amorphous InGaZnO4 of low density (4.75 g/cm³), O atom (neighbours Zn at 1.92 Å (which has 4 O), In at 2.01 Å (5 O), In at 2.19 Å (2 O); 3.15 Å from the defect) at an O vacancy holding one H (charge -1; as H on metal; the missing O was bonded to 2 In and 1 Ga; nearest metals Ga at 1.9 Å, In at 2.0 Å, In at 3.1 Å, Zn at 3.1 Å and In at 3.8 Å) by HSE06 ΔSCF on r2SCAN geometries (remark: not checked against measurements; a learned potential made the glass; it may ionize in a larger cell; metals trap two of the electrons, and in HSE06 such forms are almost never as stable as charge +1; without the cell's charged background, about 0.2 eV higher per unit of positive charge) => O 1s core-level shift (CLS) from the mean O binding energy in the pristine film -1.20 eV